First-principles data

When orthorhombic Y-Au compound YAu3 (Pmmn) is calculated with r2SCAN meta-GGA, the a-axis lattice constant is 5.023 angstrom, the b lattice parameter is 6.202 angstrom and the length of lattice vector c is 5.097 angstrom.